Simulation summary

formula & space group & case & method & result \\
\hline
trigonal GeW18S35 & P3m1 & - & vdW-DF3-opt2 & density 7.78 g/cm³; energy above competing phases 41 meV/atom \\
MgSi4C4O & P-3m1 & (0001) surface & r2SCAN+rVV10 & surface energy 2.24 J/m² \\
cubic Zn16S15 & I-43m & neutral Zn vacancy & r2SCAN & change of the net moment by a vacancy 0.00 μB \\
(100) monoclinic Co4Sc3Cr2V3O16 surface & P21 & - & the study of adsorption in HSE06+D4 (starting from r2SCAN's structures) & adsorption energy of CO by HSE06+D4 -1.38 eV \\
Sc2TiTa2Si4 & Pnma & - & r2SCAN & volume 16.5 Å³ per atom \\
monoclinic Ag2Ga2TeS3 & C2 & - & r2SCAN & bulk modulus 59 GPa \\
pyrochlore yttrium dititanate & - & - & derived from the study of a defect (r2SCAN, against HSE06's band edges), and from the study of self-trapping (r2SCAN, with the carrier's self-interaction removed) & cost of replacing a hole by a proton -1.41 eV \\
tetragonal Pb4Zr3TiO12 (PZT 75/25) & I4mm & - & r2SCAN+rVV10 & electrons' distance to the next band at their edge 0.41 eV; holes' least distance to the next band, among the states near their edge 0.00 eV; hole mass in the lightest direction 0.51 mₑ; hole mass in the heaviest direction 1.18 mₑ; distance from the holes' edge to the other spin's 0.00 eV; holes' distance to the next band at their edge 0.00 eV \\
(0001) trigonal Tl10Sr12O17 surface & P-3m1 & - & r2SCAN & surface energy 0.07 J/m² \\
tetragonal HgInAlS4 & I-4 & - & r2SCAN & net moment 0.00 μB per atom \\
tetragonal CdZn2BeTe4 & P-42m & - & r2SCAN+rVV10 & energy of formation -0.48 eV per atom \\
rhombohedral Cu3GeTa3O11 & R-3c & - & r2SCAN+U & energy of formation -2.31 eV per atom \\
tetragonal TaW4 & I4/m & - & r2SCAN & density 18.73 g/cm³; energy above competing phases 3 meV/atom; cohesive energy 8.05 eV/atom; states at Fermi level 0.35 per eV per atom \\
orthorhombic K3TaO4 & Pnma & H interstitial & the study of a defect in HSE06 (on r2SCAN+rVV10's structures) & interstitial hydrogen's donor level below the conduction-band bottom, by HSE06 1.86 eV; defect's acceptor level by HSE06, above the valence-band top 4.01 eV; defect's deepest level by HSE06, from the nearer band edge 1.86 eV \\
Zn2SnGeN4 & Pna21 & - & r2SCAN+rVV10 & calculated least direct gap 1.09 eV \\
TiNiSi-type MnCoSi & - & - & r2SCAN & bulk modulus 168 GPa \\